Q: What does PBE0-D3(BJ)/SMD//B3LYP-D4 give for F⁻-mediated splitting of Si(GeH3)(OH)2-GeH3 (SiGe model cluster) at its Si–Ge bond under aqueous conditions (2 further explicit waters, etchant at 1 mol/L, associative path) (remark: this method missed its lab check; the change with temperature is unreliable; ωB97M-V's barriers for Ge and SiGe are far above those from measured etch rates)?
A: The log10(k_Eyring/s⁻¹) per bond at 80 °C with 1 mol/L etchant is 7.5.

Task: estimate the r2SCAN-D4/SMD//B3LYP-D4 result for the aqueous cleavage of the Ga-O bond of Ga(OH)2(H2O)-OZn(OH)(H2O)2 (a cluster model of an oxide of In, Ga, Zn or Sn, such as IGZO or ITO) by water (3 further explicit waters, in pure water, hydrolysis) (remark: this method missed its lab check; the change with temperature is unreliable; the metal has fewer neighbors than in many solids, so may react far more easily than its film; the metal may hold too few waters; ωB97M-V's barriers on metals are below measured ones; forms with a further bridge, which can be much lower, were left out).
Answer: decadic logarithm of the Eyring–Polanyi rate per bond in s⁻¹ at 80 °C in neat water 8.2 and decadic logarithm of the Eyring–Polanyi rate per bond in s⁻¹ at 160 °C in neat water 8.2

Task: estimate the ωB97M-V/C-PCM//B3LYP-D4 result for Si–O bond cleavage in the low-k organosilicate cluster model Si(CH3)2(OH)–OSiH3 by OH⁻ with N(CH3)4⁺ in aqueous solution (3 further explicit waters, etchant at 1 mol/L, its parts already together, associative path) (remark: this method missed its lab check; the change with temperature is unreliable).
Answer: log10 of the Eyring rate constant per bond (s⁻¹) at 80 °C and 1 M preassociated etchant 4.1

Task: estimate the r2SCAN-D4/SMD//B3LYP-D4 result for the aqueous oxidation of the Si-H bond of Si(SiH3)F2-H (a cluster model of silicon) by H2O2 with HF (3 further explicit waters, etchant at 1 mol/L, its parts already together, multistep oxidation) (remark: this method missed its lab check; the change with temperature is unreliable).
Answer: log10 of the Eyring rate constant per bond (s⁻¹) at 80 °C and 1 M preassociated etchant 5.6

Q: What does ωB97M-V/C-PCM//B3LYP-D4 give for the aqueous cleavage of the Si-N bond of Si(SiH3)3-NHSiH3 (a cluster model of silicon-rich nitride) by water (3 further explicit waters, in pure water, associative path) (remark: this method missed its lab check; the change with temperature is unreliable; ωB97M-V's Si-N barriers are far below those from measured etch rates)?
A: The decadic logarithm of the Eyring–Polanyi rate per bond in s⁻¹ at 80 °C in neat water is -5.1 and the decadic logarithm of the Eyring–Polanyi rate per bond in s⁻¹ at 160 °C in neat water is -3.5.

Task: estimate the r2SCAN-D4/SMD//B3LYP-D4 result for the aqueous cleavage of the Si-O bond of Si(CH=CH2)(CH3)2-OSiH3 (a cluster model of a silylated oxide or low-k film) by acid hydrolysis with H3O⁺ (3 further explicit waters, etchant at 1 mol/L, direct path with no adduct) (remark: this method missed its lab check; the change with temperature is unreliable; probably too high, as the hydronium must stay beside the bond).
Answer: log10(k_Eyring/s⁻¹) per bond at 80 °C with 1 mol/L etchant -2.9 and log10(k_Eyring/s⁻¹) per bond at 160 °C with 1 mol/L etchant -1.4

Task: estimate the PBE0-D3(BJ)/SMD//B3LYP-D4 result for the oxidation of GeH2(OH)–SnH3 (GeSn model cluster) at the Ge–Sn bond by CH3COOOH(aq) (3 further explicit waters, etchant at 1 mol/L, one-step oxidation) (remark: this method missed its lab check; the change with temperature is unreliable; another saddle is lower in this method).
Answer: log10(k_Eyring/s⁻¹) per bond at 80 °C with 1 mol/L etchant -4.3

Q: What does LC-ωPBE-D3(BJ)/SMD//B3LYP-D4 give for HBr attack on a MoO2(OH)-OMoO2OH cluster representing MoO3 with Mo–O bond rupture in aqueous medium (3 further explicit waters, etchant at 1 mol/L, its parts already together, a path on which the metal first binds the new group) (remark: this method missed its lab check; the vibrations don't confirm a saddle; the metal has fewer neighbors than in many solids, so may react far more easily than its film; the metal may hold too few waters; ωB97M-V's barriers on metals are below measured ones; forms with a further bridge, which can be much lower, were left out)?
A: The log10 of the Eyring rate constant per bond (s⁻¹) at 25 °C and 1 M preassociated etchant is 4.6.

Task: estimate the ωB97M-V/C-PCM//B3LYP-D4 result for the oxidative attack of Br2 on the In–Sb bond of the InCl2(H2O)–SbH2 cluster model of InSb in water (3 further explicit waters, etchant at 1 mol/L, multistep oxidation) (remark: this method missed its lab check; the change with temperature is unreliable; rough, as its top isn't a saddle; the metal has fewer neighbors than in many solids, so may react far more easily than its film; the metal may hold too few waters; ωB97M-V's barriers on metals are below measured ones).
Answer: log10(k_Eyring/s⁻¹) per bond at 80 °C with 1 mol/L etchant 8.7

Task: estimate the PBE0-D3(BJ)/SMD//B3LYP-D4 result for the HfF3-NHHf(OH)3 + HF/H3O⁺ reaction (aq, Hf–N cleavage, cluster model of oxidized Hf nitride surface) (3 further explicit waters, etchant at 1 mol/L, its parts already together, a path on which the metal first binds the new group) (remark: this method missed its lab check; the change with temperature is unreliable; the metal has fewer neighbors than in many solids, so may react far more easily than its film; the metal may hold too few waters; ωB97M-V's barriers on metals are below measured ones; forms with a further bridge, which can be much lower, were left out).
Answer: log10 of the Eyring rate constant per bond (s⁻¹) at 80 °C and 1 M preassociated etchant 4.9

Task: estimate the r2SCAN-D4/SMD//B3LYP-D4 result for HF-induced Si–Si bond breaking in the water-solvated silicon model cluster SiH3-SiH3 (1 further explicit water, etchant at 1 mol/L, direct path with no adduct) (remark: this method missed its lab check; the change with temperature is unreliable; a structure keeps a stray imaginary mode).
Answer: log10(k_Eyring/s⁻¹) per bond at 80 °C with 1 mol/L etchant -9.6

Q: What does PBE0-D3(BJ)/SMD//B3LYP-D4 give for the oxidative attack of Br2 on the Al–Sb bond of the AlCl2(H2O)–SbH2 cluster model of AlSb in water (3 further explicit waters, etchant at 1 mol/L, one-step oxidation) (remark: this method missed its lab check; the change with temperature is unreliable; rough, as its top isn't a saddle; the metal has fewer neighbors than in many solids, so may react far more easily than its film; the metal may hold too few waters; ωB97M-V's barriers on metals are below measured ones)?
A: The log10(k_Eyring/s⁻¹) per bond at 80 °C with 1 mol/L etchant is 9.4.